1. TiO2(B), (100) facet, 5.8 Å film: DFT-HSE06 theoretical band gap 5.1 eV [experiment: TiO2 (TiO2 (B), C2/m): band gap = 3.0 eV (n-type)]
2. HgTe (10-10) (space group P3_221), 17.8 Å film: DFT-r2SCAN electron affinity 4.2 eV [experiment: HgTe (F-43m): electron affinity = 5.5 eV]